Within optB88-vdW//r²SCAN+rVV10, the reaction Ru(chd)(CO)3 → Ru(chd)(CO)2* + CO* (Ru(chd)(CO)3 = tricarbonyl(1,3-cyclohexadiene)ruthenium) at a full inhibitor layer of acetylacetone (enol) (bound by Hacac → C5H7O2* + ½ H2; 2.5 per nm²) on clean (0001) facet of Ru (surface cell area 1.57 nm²) (remark: not checked against measurements; the inhibitors move aside, over an unknown barrier; the top may be a constrained point on the way into the layer) is found to have a transition-state energy (relative to the separated reactants) of 0.37 eV and a shift of the transition-state energy by the inhibitor (inhibited less uninhibited surface, each at its best site) of 3.59 eV.
Within rev-vdW-DF2//r²SCAN+rVV10, the reaction O-H* + HfCp(NMe2)3 → O-Hf(C5H5)(NMe2)2* + HNMe2 (HfCp(NMe2)3 = (cyclopentadienyl)tris(dimethylamido)hafnium) at a full inhibitor layer of ethanol (bound by EtOH + OH* → C2H5O* + H2O; 5.9 per nm²), less one molecule per cell, on amorphous HfO2 surface with an OH density of 6.7 nm⁻² (surface cell area 1.19 nm²) (remark: not checked against measurements; one patch of a glass that a learned potential made) is found to have a transition-state energy (relative to the separated reactants) of 1.55 eV, an activation barrier (from the adsorbed state) of 2.34 eV, a shift of the transition-state energy by the inhibitor (inhibited less uninhibited surface, each at its best site) of 2.95 eV, a reaction energy (from the separated reactants to the adsorbed products) of 1.57 eV and a reaction energy (from the separated reactants to the separated products) of 0.44 eV.
Within r²SCAN+rVV10, the reaction [C4H9O3P]H* + HfCl4 → [C4H9O3P]HfCl3* + HCl at a full inhibitor layer of butylphosphonic acid (bound by BuPO3H2 + OH* → PC4H10O3* + H2O; 5.6 per nm²), less one molecule per cell, on Cu2O(100) slab with 5.6 bridge-bonded OH per nm² (native Cu oxide model) (surface cell area 1.43 nm²) (remark: not checked against measurements; from a constrained structure, not a true saddle; the reference layer relaxed to a lower form) is found to have a transition-state energy (relative to the separated reactants) of 0.92 eV and an activation barrier (from the adsorbed state) of 1.42 eV.
The reaction O-H* + CoCp2 → O-Co(C5H5)* + CpH (CoCp2 = bis(cyclopentadienyl)cobalt) at a full inhibitor layer of (dimethylamino)trimethylsilane (bound by SiMe3(NMe2) + H* → SiC3H9* + C2H7N; 0.7 per nm²) on methylated amorphous SiO2 (a model of SiOCH), with 2.8 Si-CH3 and 1.4 OH per nm² (1.45 nm² cell) was studied in rev-vdW-DF2//r²SCAN+rVV10 (remark: not checked against measurements; one patch of a glass that a learned potential made; the slab may have a lower form), where its transition-state energy (relative to the separated reactants) equals 1.16 eV, its activation barrier (from the adsorbed state) equals 1.71 eV, its shift of the transition-state energy by the inhibitor (inhibited less uninhibited surface, each at its best site) equals 0.57 eV, its reaction energy (from the separated reactants to the adsorbed products) equals 0.34 eV and its reaction energy (from the separated reactants to the separated products) equals 1.55 eV.